## PtPd6Cu [P4/mmm], Zn substituting for Cu, 1 in 4
DFT-r2SCAN results
substitution energy: -1.2 eV

## scheelite-type yttrium orthovanadate [I4$_1$/a], tellurium dopant on an yttrium site, site fraction 1/4
r2SCAN+D3(BJ)-ATM results
substitution energy: 9.6 eV